DFT results

optB88-vdW//rev-vdW-DF2 predicts that CH$_{3}$CH$_{2}$CH/RuAl(100) (Al-terminated) (remark: the same calculation in rev-vdW-DF2 missed its lab check) has a reaction energy of formation from gaseous CH$_{4}$ and gaseous H$_{2}$ of 2.19 eV.

r2SCAN+rVV10//rev-vdW-DF2 gives the reaction RuCl* + H* → Ru* + HCl* on Ru/Si-terminated CsCl-type RuSi(110) (remark: this method puts whole depositions too far uphill) a reaction energy with each species adsorbed separately of 1.44 eV.